## Pb3SnS4 [P4/mmm], P4/mmm order
vdW-DF3-opt2 results
remark: doubtful: it includes the strain energy of another functional's geometry
energy relative to the Pmn21 order: -4.416 meV/atom

## trigonal F6RaRb [#143]
DFT-r2SCAN results
density: 5.027 g/cm³
mean distance to the nearest neighbour: 2.187 Å
lattice constant a: 7.331 Å
lattice constant c: 9.059 Å

## MgZn3Te4 [P-43m]
PET-MAD-S 1.6+D3(BJ) (machine-learned potential) results
shear modulus (Hill average): 20.11 GPa
Young's modulus (Hill average): 52.58 GPa
elastic constant C11: 62.30 GPa
elastic constant C12: 37.11 GPa
elastic constant C44: 27.52 GPa
Poisson's ratio (Hill average): 0.307

## NbSeSH [R3m], -1.5% uniaxial strain along [11-20]
rVV10 results
hole mass (harmonic mean over directions): 0.915 m_e
energy relative to the unstrained cell: 2.120 meV/atom
uniaxial stress, positive in tension: -2.811 GPa